DFT results

mBEEF gives W5NbAl2 in P-4m2 a density of states within about 0.2 eV of the Fermi level of 0.279 states/eV per atom.
r2SCAN predicts that HfWS2Te2 in #156 has a density of states within about 0.2 eV of the Fermi level of 0.242 states/eV per atom.